First-principles data

Calculations on an In atom (neighbours O at 2.10, 2.13, 2.15 and 2.17 Å; nearest metal Zn at 3.01 Å; 2.05 Å from the defect) with the most spin in its sphere at an O vacancy (charge +1; the missing O was bonded to 1 In and 3 Zn; nearest metals Zn at 1.8 Å, In at 2.0 Å, Zn at 2.5 Å, Zn at 2.8 Å and Zn at 3.7 Å) in a-In–Ga–Zn–O with cation ratio In:Ga:Zn = 5:1:6 with r²SCAN (remark: a learned potential made the glass; it may ionize in a larger cell; this form is never the stable one in HSE06) yield a l = 0 component of the spin population in the atom's PAW augmentation sphere of 0.086 electrons, a p contribution to the atom's net spin in its projector augmented-wave (PAW) sphere of 0.068 electrons and a d-orbital spin population in the atom's PAW sphere of 0.012 electrons.